First-principles data

Task: estimate the DD-PBE0 on HSE06 geometries result for N at the O position neighboring Ta at the Hf position in hafnia (space group Pca2_1) (charge +1, spin 1/2, on the O site with 3 Hf at a mean 2.10 Å, about C1 symmetry, nucleus: O with 1 Ta at 2.07 Å and 2 Hf at 2.08 to 2.18 Å, 2.63 Å from the atom with the most spin) (remark: the electron may be partly the host's own).
Answer: isotropic ¹⁷O hyperfine coupling a -7.12 MHz, axial ¹⁷O hyperfine coupling b (A∥ = a + 2b) -6.40 MHz, quadrupole coupling eQVzz/h of ¹⁷O 1.99 MHz and net spin on the atom (in its Voronoi cell) 0.035 electrons

Task: estimate the r2SCAN on HSE06 geometries result for Cr at the Ti position in antiferrodistortive STO (charge 0, spin 1, about C1 symmetry, nucleus: O with 1 Ti at 1.90 Å, 1 Cr at 1.99 Å and 3 Sr at 2.68 to 2.77 Å, 1.99 Å from the atom with the most spin) (remark: some of the distortion may be the host's own; in a test radical the isotropic part was over 25% off the all-electron value).
Answer: isotropic ¹⁷O hyperfine coupling a 0.82 MHz and axial ¹⁷O hyperfine coupling b (A∥ = a + 2b) -1.71 MHz

Task: estimate the DFT-HSE06 result for Ge at the La position neighboring Si at the La position in hexagonal lanthana (space group P-3m1) (charge +1, spin 1/2, about C1 symmetry, nucleus: O with 1 Ge at 1.80 Å and 3 La at 2.51 to 2.72 Å, 1.8 Å from the atom with the most spin, mean of 2 alike) (remark: this charge is never the stable one).
Answer: isotropic ¹⁷O hyperfine coupling a -40.2 MHz, axial ¹⁷O hyperfine coupling b (A∥ = a + 2b) -16.8 MHz, quadrupole coupling eQVzz/h of ¹⁷O -5.19 MHz, field-gradient asymmetry η 0.18, net spin on the atom (in its Voronoi cell) 0.097 electrons and net s spin on the atom (in its PAW sphere) 0.005 electrons

Task: estimate the PBEsol on HSE06 geometries result for Ge at the Si position neighboring interstitial Li in alpha-quartz silica (charge 0, spin 1/2, about C1 symmetry, nucleus: O with 1 Si at 1.60 Å and 1 Ge at 1.78 Å, 1.78 Å from the atom with the most spin) (remark: this charge is never the stable one).
Answer: isotropic ¹⁷O hyperfine coupling a -71.6 MHz, axial ¹⁷O hyperfine coupling b (A∥ = a + 2b) -11.5 MHz, quadrupole coupling eQVzz/h of ¹⁷O -5.51 MHz and net spin on the atom (in its Voronoi cell) 0.073 electrons

Task: estimate the PBEsol on HSE06 geometries result for Be at the Ga position neighboring Be at the Ga position in beta-gallium(III) oxide (space group C2/m) (charge -1, spin 1/2, on the Ga site with 4 O at a mean 1.84 Å and the Ga site with 4 O at a mean 1.84 Å, about Cs symmetry, nucleus: O with 1 Be at 1.64 Å and 2 Ga at 1.90 to 1.93 Å, 2.7 Å from the atom with the most spin, mean of 2 alike).
Answer: isotropic ¹⁷O hyperfine coupling a -1.62 MHz, axial ¹⁷O hyperfine coupling b (A∥ = a + 2b) -7.58 MHz, quadrupole coupling eQVzz/h of ¹⁷O 4.37 MHz and net spin on the atom (in its Voronoi cell) 0.047 electrons

Task: estimate the PBEsol on HSE06 geometries result for Mg at the Al position neighboring Zn at the Al position in sapphire (aluminum oxide) (charge -1, spin 1/2, about C1 symmetry, nucleus: O with 3 Al at 1.82 to 1.92 Å and 1 Zn at 1.95 Å, 2.66 Å from the atom with the most spin) (remark: HSE06, which gave the structure, may spread the hole too far).
Answer: isotropic ¹⁷O hyperfine coupling a -3.85 MHz, axial ¹⁷O hyperfine coupling b (A∥ = a + 2b) -6.05 MHz, quadrupole coupling eQVzz/h of ¹⁷O 2.28 MHz and net spin on the atom (in its Voronoi cell) 0.035 electrons

Task: estimate the PBEsol on HSE06 geometries result for F at the O position neighboring F at the O position in zircon-type ZrSiO4 (charge +1, spin 1/2, about C2 symmetry, nucleus: O with 1 Si at 1.63 Å and 2 Zr at 2.13 to 2.26 Å, 4.35 Å from the atom with the most spin, mean of 2 alike) (remark: this charge is never the stable one).
Answer: isotropic ¹⁷O hyperfine coupling a -1.72 MHz, axial ¹⁷O hyperfine coupling b (A∥ = a + 2b) -0.11 MHz, quadrupole coupling eQVzz/h of ¹⁷O -2.49 MHz and net spin on the atom (in its Voronoi cell) 0.001 electrons

Task: estimate the DFT-HSE06 result for Co at the Mg position in rock-salt magnesium oxide (charge +2, spin 1/2, about D3d symmetry, nucleus: O with 1 Co at 1.92 Å and 5 Mg at 2.13 to 2.36 Å, 1.92 Å from the atom with the most spin, mean of 6 alike).
Answer: isotropic ¹⁷O hyperfine coupling a -2.36 MHz, axial ¹⁷O hyperfine coupling b (A∥ = a + 2b) 9.04 MHz, quadrupole coupling eQVzz/h of ¹⁷O -6.52 MHz, field-gradient asymmetry η 0.12, net spin on the atom (in its Voronoi cell) -0.030 electrons and net p spin on the atom (in its PAW sphere) -0.027 electrons

Task: estimate the DFT-HSE06 result for Ge at the Zr position neighboring Sr at the Zr position in monoclinic zirconium dioxide (space group P2_1/c) (charge -1, spin 1/2, about C1 symmetry, nucleus: O with 1 O at 2.12 Å and 3 Zr at 2.13 to 2.16 Å, with the most spin) (remark: this charge is never the stable one).
Answer: isotropic ¹⁷O hyperfine coupling a -72.2 MHz, axial ¹⁷O hyperfine coupling b (A∥ = a + 2b) -82.0 MHz, quadrupole coupling eQVzz/h of ¹⁷O -7.18 MHz, field-gradient asymmetry η 0.20, net spin on the atom (in its Voronoi cell) 0.501 electrons and net s spin on the atom (in its PAW sphere) 0.012 electrons

Q: What does PBEsol on HSE06 geometries give for N at the O position neighboring Ti at the Hf position in hafnon (hafnium silicate) (charge 0, spin 1/2, about Cs symmetry, nucleus: O with 1 Si at 1.62 Å and 2 Hf at 2.11 to 2.26 Å, 2.84 Å from the atom with the most spin, mean of 2 alike)?
A: The isotropic ¹⁷O hyperfine coupling a is -0.97 MHz, the axial ¹⁷O hyperfine coupling b (A∥ = a + 2b) is -3.23 MHz and the net spin on the atom (in its Voronoi cell) is 0.018 electrons.

Task: estimate the DD-PBE0 on HSE06 geometries result for La at the Zr position neighboring Y at the Zr position in ordered Hf0.5Zr0.5O2 (space group Pc) (polar orthorhombic phase, Hf and Zr in alternate (001) planes, charge -1, spin 1/2, about C1 symmetry, nucleus: O with 1 Zr at 2.12 Å, 2 Hf at 2.13 to 2.24 Å and 1 La at 2.44 Å, 4.64 Å from the atom with the most spin) (remark: this charge is never the stable one).
Answer: isotropic ¹⁷O hyperfine coupling a -3.63 MHz, axial ¹⁷O hyperfine coupling b (A∥ = a + 2b) -3.10 MHz, quadrupole coupling eQVzz/h of ¹⁷O -1.55 MHz and net spin on the atom (in its Voronoi cell) 0.017 electrons

Task: estimate the PBEsol on HSE06 geometries result for Li at the Zn position neighboring Mg at the Zn position in zincite (zinc oxide) (charge 0, spin 1/2, about Cs symmetry, nucleus: O with 1 Li at 1.89 Å, 1 Mg at 1.93 Å and 2 Zn at 1.94 Å, 3.36 Å from the atom with the most spin) (remark: another electronic state than HSE06's).
Answer: isotropic ¹⁷O hyperfine coupling a -0.47 MHz, axial ¹⁷O hyperfine coupling b (A∥ = a + 2b) -2.39 MHz, quadrupole coupling eQVzz/h of ¹⁷O 3.04 MHz and net spin on the atom (in its Voronoi cell) 0.014 electrons

Q: What does DFT-HSE06 give for Al at the Y position neighboring Si at the Y position in cubic yttria (space group Ia-3) (charge 0, spin 1/2, on the Y site with 6 O at a mean 2.28 Å and the Y site with 6 O at a mean 2.28 Å, about C1 symmetry, nucleus: O with 4 Y at 2.23 to 2.29 Å, 4.26 Å from the atom with the most spin) (remark: this charge is never the stable one)?
A: The isotropic ¹⁷O hyperfine coupling a is -17.2 MHz, the axial ¹⁷O hyperfine coupling b (A∥ = a + 2b) is -3.36 MHz, the quadrupole coupling eQVzz/h of ¹⁷O is -1.02 MHz, the field-gradient asymmetry η is 0.19, the net spin on the atom (in its Voronoi cell) is 0.066 electrons and the net s spin on the atom (in its PAW sphere) is 0.002 electrons.

Task: estimate the DD-PBE0 on HSE06 geometries result for Ga at the Ti position neighboring a vacant O site in rutile (titanium dioxide) (charge 0, spin 1/2, about C1 symmetry, nucleus: O with 3 Ti at 1.84 to 2.02 Å, 2.02 Å from the atom with the most spin) (remark: the defect's images may have set the spin's place).
Answer: isotropic ¹⁷O hyperfine coupling a 5.58 MHz, axial ¹⁷O hyperfine coupling b (A∥ = a + 2b) -2.69 MHz, quadrupole coupling eQVzz/h of ¹⁷O -1.25 MHz and net spin on the atom (in its Voronoi cell) 0.014 electrons